Simulation summary

indium molybdenum telluride (InMo<sub>3</sub>Te<sub>3</sub>) in P6<sub>3</sub>/m
functional: r2SCAN+rVV10
density: 7.35 g/cc
formation energy with respect to competing phases: -9 meV per atom
cohesive energy: 4.30 eV per atom

lithium sulfide (Li<sub>3</sub>S) in P6<sub>3</sub>/m
functional: r2SCAN
density: 1.44 g/cc
cohesive energy: 2.94 eV per atom
N(E<sub>F</sub>): 0.072 per eV per atom

lithium indium iodide (LiInI) in P-1
functional: r2SCAN
density: 4.60 g/cc
formation energy with respect to competing phases: 90 meV per atom
cohesive energy: 2.58 eV per atom
N(E<sub>F</sub>): 0.20 per eV per atom

copper niobium oxide (CuNbO<sub>3</sub>) in R3c
functional: r2SCAN
density: 6.12 g/cc
formation energy with respect to competing phases: 77 meV per atom
cohesive energy: 5.87 eV per atom

L12 InLa<sub>3</sub> in Pm-3m
functional: r2SCAN
density: 6.73 g/cc
cohesive energy: 3.93 eV per atom
N(E<sub>F</sub>): 1.183 per eV per atom

barium platinum phosphide (BaPtP) in P2<sub>1</sub>3
functional: r2SCAN+rVV10
density: 8.63 g/cc
formation energy with respect to competing phases: -173 meV per atom
cohesive energy: 5.22 eV per atom
N(E<sub>F</sub>): 0.32 per eV per atom

CaSnTe2 in P4/mmm
functional: r2SCAN+rVV10
density: 5.36 g/cc
formation energy with respect to competing phases: 11 meV per atom
cohesive energy: 3.77 eV per atom

Ca3Co(CN)3 in P63/m
functional: r2SCAN
density: 2.81 g/cc
formation energy with respect to competing phases: -16 meV per atom
cohesive energy: 5.54 eV per atom

NbO<sub>15</sub>P<sub>5</sub> in C2
functional: r2SCAN
density: 2.78 g/cc
formation energy with respect to competing phases: 48 meV per atom
cohesive energy: 5.41 eV per atom

tantalum cobalt antimonide (TaCoSb) in F-43m
functional: r2SCAN
density: 11.54 g/cc
cohesive energy: 5.16 eV per atom
N(E<sub>F</sub>): 0.95 per eV per atom

palladium thallium oxide (PdTl<sub>6</sub>O<sub>2</sub>) in P-31m
functional: HSE06
density: 10.31 g/cc
formation energy with respect to competing phases: 169 meV per atom

Se2Br2 in P21/c
functional: r2SCAN+D4
density: 4.05 g/cc
formation energy with respect to competing phases: 5 meV per atom

D022 Al<sub>3</sub>Ti in I4/mmm
functional: PBEsol
density: 3.44 g/cc
N(E<sub>F</sub>): 0.42 per eV per atom
experiment: density 3.35 g/cm³

GeH<sub>3</sub>K in Cm
functional: r2SCAN+rVV10
density: 2.18 g/cc
formation energy with respect to competing phases: 24 meV per atom
cohesive energy: 2.57 eV per atom

CsSrBr3 in Pnma
functional: r2SCAN+rVV10
density: 3.84 g/cc
formation energy with respect to competing phases: 19 meV per atom
cohesive energy: 3.72 eV per atom

Pb2BrClF2 in P4/nmm
functional: r2SCAN+rVV10
density: 7.49 g/cc
cohesive energy: 3.78 eV per atom